compound; symmetry; system; functional; result
trigonal ordered WS₁.₇₅Te₀.₂₅; P3m1; neutral missing W atom (site 3 of 4), 36-atom cell, from the pure elements; PBE+D3(BJ); formation energy E_f 6.30 eV
GaAl3P2As2; P1; -; PBEsol; "cell parameter a 3.938 Å; lattice parameter b 6.817 Å; cell parameter along the c axis 6.820 Å"